- tetragonal AgGa2P5 in I-42m: HSE06+D3 formation energy per atom -0.18 eV per atom
- rhombohedral CrMoO3 in R-3: r²SCAN+U density 6.02 g/cm3, formation energy ΔEcp relative to the most competing phases 2 meV per atom
- orthorhombic Bi2SiO5 in Cmc2_1: HSE06 formation energy per atom -1.82 eV per atom
- cubic W2MoTc in Fm-3m: PBEsol density 15.35 g/cm3, formation energy ΔEcp relative to the most competing phases 35 meV per atom, total density of states (TDOS) at EF 0.78 per eV per atom
- hexagonal ScMgTiB6 in P6mm: r²SCAN shear modulus 171 GPa, Young's modulus 395 GPa
- orthorhombic HgZn2S3 in Fdd2: r²SCAN formation energy per atom -0.71 eV per atom
- trigonal MgSi2B2 in P-3m1: r²SCAN+rVV10 shear modulus 103 GPa, Young's modulus 244 GPa
- CsV3O8 in P21/m, (101) surface: r²SCAN+U specific surface energy 0.31 J/m²
- trigonal HfTa8Pt8AuAl9 in P31m, (2-1-11) slab: r²SCAN (remark: may be polar) specific surface energy 2.08 J/m²
- monoclinic MgGa4Al7Nb3O24 in Cm, (010) slab: r²SCAN specific surface energy 1.72 J/m²
- monoclinic ZrTi3N3 in C2/m: r²SCAN total magnetic moment per atom 0.00 μ_B/atom
- monoclinic PHF4 in P2_1/c: BSE on r²SCAN linear dichroism in P K-edge XAS 1.17 Mb, energy of the first P K-edge peak below the conduction band minimum (BSE) 6.5 eV